Simulation summary

Interstitial Cu in monoclinic HfO2 (space group P21/c) (net spin 0 μB at charge +1 and 1 μB at charge 0) was studied in DD-r2SCAN (remark: one charge is never the lowest (negative U); such values missed their lab check), where its vertical photoionization energy for electron emission from charge state 0 equals 2.38 eV.